First-principles data

Formula  System  Functional  Remark  Result
O vacancy near the interface between amorphous Al₂O₃ and monolayer WSe₂, Al₂O₃ on top  3-coordinated site (all Al) in amorphous Al₂O₃, 2.1 Å away from interface 1  r2SCAN+rVV10  one site in one model; not converged with the cell's size; a lower structure may be missing; the same calculation in HSE06 missed its lab check  defect level (+2/0) above the valence band edge of monolayer WSe₂ 1.40 eV
Hf-on-Mo substitution near the interface between an amorphous HfO₂ overlayer and a MoS₂ monolayer  3.0 Å from interface 2 on the monolayer MoS₂ side, 6-fold S-coordinated site  HSE06+D3(BJ)  one site in one model  net spin magnetic moment in charge state -1 1 μ_B; shortest bond distance from the Hf atom, to a neighbouring S, charge state -1 2.478 angstrom; net atomic charge on the Hf atom from IAO population analysis, charge state -1 0.37 e; maximum on-site spin moment from Hirshfeld partitioning, on Mo, charge state -1 0.20 μ_B
a single Zr adatom at a B step (with a triangular microfacet) of Cu(111)  -  transition-state theory on RPBE with r2SCAN+rVV10's prefactor  the same calculation in r2SCAN+rVV10 missed its lab check on barriers; the adatom is metastable, as it's lower once it enters or rearranges the surface  downhill hop rate across the step edge, per path, 25 °C 4.4e-05 s⁻¹; downhill hop rate across the step edge, per path, 100 °C 0.092 s⁻¹; downhill hop rate across the step edge, per path, 250 °C 570 s⁻¹; downhill hop rate across the step edge, per path, 400 °C 72000 s⁻¹
regular Sn-Al bond with added 2 H near the interface of amorphous Al2O3 on SnO(001)  within SnO, 0.7 Å from interface no. 1  HSE06+D3(BJ)  one site in one model; shallow levels aren't counted; the passivant doesn't stay bonded at the defect; the defect moves or rebonds away from this site  sole stable charge state within the SnO band gap 2 e